AlIn5P6 (space group Pm), phosphorus-site sulfur (site 3 of 6), site fraction 1/12
functional: PBE+D3(BJ)
calculated widest band gap in the vicinity of the Fermi level: 0.546 eV
calculated E_LUMO − E_HOMO: 0.000 eV

Sb4Se3Te3 (space group C2/m), sheet, layer count 1
functional: HSE06+D3(BJ)
calculated minimum vertical band gap: 1.225 eV

B20 AlPt, (1 1 0) facet, film thickness 10.4 Å
functional: GGA-PBEsol
remark: doubtful: it includes the strain energy of another functional's geometry
surface energy γ: 2.0 J m⁻²

2H-BaCoO3 (space group P63/mmc), Sr substituting for Ba, 25% Sr
functional: revTPSS
remark: doubtful: the cells may differ in a second way, such as a distortion that only some of them made, so their differences needn't come from the stated change
electronic density of states near the Fermi level (within about 0.4 eV): 0.388 states/eV per atom

ScAlN2 (space group R-3m)
functional: GGA-PBE
static k value: 34

Sb2Se5Sn2 (space group Cm), (0 1 0) facet, film thickness 5.9 Å
functional: DFT-LDA
remark: doubtful: it includes the strain energy of another functional's geometry
surface energy γ: 0.2 J m⁻²

AlN5Sc4 (space group Immm), (0 1 0) facet, film thickness 4.4 Å
functional: PET-OMAD-S (machine-learned potential)
surface energy γ: 1.2 J m⁻²

β-Ge3N4 (space group P63/m), (0001) surface, 4.7 Å film
functional: PBE0@PBE
calculated band gap: 2.0 eV

GeO4PbZn2, sheet
functional: HSEsol
calculated band gap: 2.8 eV

GeSn (space group R-3m)
functional: PET-OMat-S (machine-learned potential)
average volume per atom: 30 Å³/atom

GaInSSe (space group R3m), neutral indium monovacancy, 28-atom simulation cell, with respect to the elemental phases
functional: MACE-MPA-0 (machine-learned potential)
remark: doubtful: it includes the strain energy of another functional's geometry
defect formation energy: 1.8 eV

L21 Au2InLu, indium-site lead, site fraction 1/8
functional: r²SCAN
electronic density of states near the Fermi level (within about 0.4 eV): 0.336 states/eV per atom

GeNi2Si (space group P2_1)
functional: MACE-MPA-0 (machine-learned potential)
remark: without LO-TO splitting
highest optical phonon frequency at Γ: 339 cm-1

Fe2CoNi (space group I-4m2)
functional: GGA-PBE
enthalpy of formation: 0.0 eV/atom

InLiO (space group P4/mmm), neutral Li vacancy, 24-atom cell
functional: GGA-PBEsol
average outward relaxation of the first-neighbor shell around the defect: 0.151 angstrom
displacement d_max of the most displaced host atom: 0.151 angstrom

Bi2MnTe4, sheet
functional: GGA-PBEsol
E_vac − E_CBM: 4.2 eV

HfSe3TeZr (space group Pm), sheet, layer count 1
functional: PBE+D3(BJ)
work function: 4.9 eV

ReSTe (space group F-43m), (001) surface, 15.3 Å film
functional: PET-OMAD-S (machine-learned potential)
surface energy γ: 0.6 J m⁻²

face-centered cubic Hf, (1 1 0) facet, film thickness 9.4 Å
functional: GGA-PBE
remark: doubtful: it includes the strain energy of another functional's geometry
surface energy γ: 1.9 J m⁻²

GeSi5 (space group P-3m1)
functional: DFT-LDA
remark: doubtful
calculated widest band gap in the vicinity of the Fermi level: 0.651 eV
calculated E_LUMO − E_HOMO: 0.651 eV

CaZn2As2 (space group P-3m1), (11-20) surface, 8.4 Å film
functional: GGA-PBE
valence band maximum below the vacuum level: 4.2 eV

MoSeTe3W (space group C2/m), sheet, 2 monolayers
functional: GGA-PBEsol
valence band maximum below the vacuum level: 4.6 eV

Ta2Nb2C3 (space group R3m), (11-20) surface, 4.7 Å film
functional: PET-OMAD-S (machine-learned potential)
surface energy γ: 3.4 J m⁻²

AuSe (space group C2/m), (010) surface, 7.5 Å film
functional: GGA-PBE
electronic density of states near the Fermi level (within about 0.2 eV): 0.252 states/eV per atom